First-principles data

Calculations on cubic VFeSb (F-43m) (cell parameters taken from NbFeSb) with DFT (LDA) (remark: without LO-TO splitting) yield a maximum zone-center phonon frequency (no LO-TO splitting) of 247 1/cm. With DFT-PBEsol, we obtain for cubic NiSn (Pm-3m) (cell parameters taken from NiAl) a mean nearest-neighbor separation of 2.480 Å and a ⟨d⟩ from the Sn site to its 8 NNs of 2.480 Å. Calculations on trigonal W2Mo2S3Se5 (P3m1) (at a pressure of 4 GPa) with HSE06@PBE yield a computed electronic band gap of 0.8 eV. With TPSS, we obtain for δ-WN (P-6m2) (+5.4% shear, axes [11-20] and [0001]) a near-Fermi-level density of states (DOS, window half-width ≈ 0.2 eV) of 0.519 states/eV per atom and an average Fermi velocity of 6.789 10⁵ m/s. With DFT-PBE, we obtain for tetragonal Ru4RhCoAl6 (P4mm) (under biaxial strain of +0.75% in the (001) plane) a near-Fermi-level density of states (DOS, window half-width ≈ 0.4 eV) of 0.549 states/eV per atom, an elastic strain energy of 1.792 meV/atom and a mean biaxial stress (tension positive) of 2.600 GPa. With DFT-PBE, we obtain for orthorhombic BaPbSn2O6 (Pmm2) (+2% biaxial (100) strain at constant perpendicular cell length) (remark: doubtful) an elastic strain energy of 9.275 meV/atom. With DFT-PBE, we obtain for tetragonal ordered Sc0.8Al0.2N (I4/mmm) (remark: without LO-TO splitting) a maximum zone-center phonon frequency (no LO-TO splitting) of 750 1/cm. With DFT-PBEsol, we obtain for monoclinic Hf2TaTiO8 (Pm) a mean atomic volume of 11 Å³/atom.